Y3Ir2Pd (C2/m), platinum on the palladium site (Pt_Pd), site fraction 1/4 | DFT-r2SCAN | substitutional energy -0.68 eV
Hf2ZrTiN4 (P4/mmm), Pb substituting for Zr, 1 in 4 | r2SCAN+SOC (remark: doubtful: it includes the strain energy of another functional's geometry) | substitutional energy 8.34 eV
Hf2NbMo3 (R-3m), tantalum on the hafnium site (Ta_Hf), site fraction 1/8 | DFT-r2SCAN | lattice parameter along the a axis 5.336 Å | length of lattice vector c 13.30 Å | ⟨d⟩ from the doped site to its 16 NNs 3.170 Å | relative variation of the volume per atom -0.674 %
Zr2NiIr3 (R-3m) | DFT-PBEsol | ΔHf -0.69 eV/atom
PdAu6In (Fmmm) | DFT-PBEsol | cell volume per atom 17.0 Å^3/atom
HfPd6Al (P4/mmm), nickel on the palladium site (Ni_Pd) (next to 4 Hf and 8 Pd), site fraction 1/24 | DFT-r2SCAN | substitutional energy 0.68 eV
CaLa4Y (P4/mmm) | PET-MAD-S 1.6 (machine-learned potential) | elastic modulus C44 13.98 GPa | Hill-averaged Poisson ratio 0.348 | speed of sound (longitudinal, polycrystalline) 2.531 km/s | transverse acoustic velocity vT in polycrystalline form 1.221 km/s | Debye temperature from elastic wave velocities 122.8 K
HfTi4C5 (C2/m), (100) surface, 8.9 Å film | HISS | WF 4.08 eV
YZnSn (P63/mmc), cadmium on the tin site (Cd_Sn), site fraction 1/12 | DFT (LDA) (remark: doubtful: it includes the strain energy of another functional's geometry) | substitutional energy 0.86 eV
Co3Ni5 (Cmmm), aluminum on the nickel site (Al_Ni) (site 3 of 3), site fraction 1/20 | DFT-r2SCAN | electronic density of states near the Fermi level (within about 0.4 eV) 0.938 states/eV per atom | spin polarization near the Fermi level -70.05 % | net spin magnetization integrated over the cell 34.48 μB | max. atomic spin moment ms 1.945 μB
Nb4GaGe (P4/mcc), (101) face, d_slab = 10.0 Å | DFT-HSE06 (remark: doubtful: it includes the strain energy of another functional's geometry) | E_surf 2.30 J/m^2
MgCu2SiSe4 (Pmn21), rhenium on the silicon site (Re_Si), site fraction 1/4 | MS-B86bl | net spin magnetization integrated over the cell 0.996 μB | max. atomic spin moment ms 0.613 μB
SrMg2Ag4 (I4/mmm), (100) face, d_slab = 10.7 Å | r2SCAN+SOC (remark: doubtful: it includes the strain energy of another functional's geometry) | E_surf 0.98 J/m^2
Heusler ScPd2Sn (Fm-3m) | optB88-vdW (remark: doubtful: it includes the strain energy of another functional's geometry) | ΔHf -0.79 eV/atom
ordered YAs0.5Sb0.5 (P63/mmc), (11-20) face, d_slab = 6.2 Å | DFT-HSE06 | theoretical Eg^dir 0.519 eV
V2NbTa2C5 (R3m), neutral vanadium vacancy defect (Va_V) (site 1 of 2), 40-atom simulation cell | DFT-HSE06 | electronic density of states near the Fermi level (within about 0.4 eV) 0.285 states/eV per atom
Ba3Au (Cmcm), (110) surface, 12.6 Å film | DFT-PBEsol | WF 2.45 eV
Hf4AlC3 (P63/mmc) | optPBE-vdW | electronic density of states near the Fermi level (within about 0.4 eV) 0.218 states/eV per atom
Li2Sn2Se3 (P-1), palladium on the lithium site (Pd_Li), site fraction 1/10 | DFT-PBEsol | lattice parameter along the a axis 4.254 Å | cell parameter along the b axis 6.605 Å | length of lattice vector c 6.724 Å | ⟨d⟩ from the doped site to its 6 NNs 2.667 Å | relative variation of the volume per atom -1.181 %
Ba4AsSe2 (Cmcm), (110) face, d_slab = 8.7 Å | DFT-r2SCAN | nearest-neighbor distance averaged over all atoms 3.156 Å | extent of the slab's atomic coordinates along the surface normal 8.942 Å | shortest interatomic distance 3.088 Å
TaAu5 (C2/m), (100) surface, 6.0 Å film | DFT-HSE06 (remark: doubtful: it includes the strain energy of another functional's geometry) | E_surf 0.92 J/m^2
Cu3AsS4 (I-42m) | r2SCAN+SOC | electronic density of states near the Fermi level (within about 0.4 eV) 0.179 states/eV per atom
La4InTe3 (I4/mmm), (100) face, d_slab = 9.6 Å | BLYP | theoretical energy band gap 0.00 eV
In3AlAsSb3 (P3m1), neutral indium antisite on the antimony site (In_Sb) (site 3 of 3), 32-atom simulation cell | DFT-PBEsol | electronic density of states near the Fermi level (within about 0.4 eV) 0.170 states/eV per atom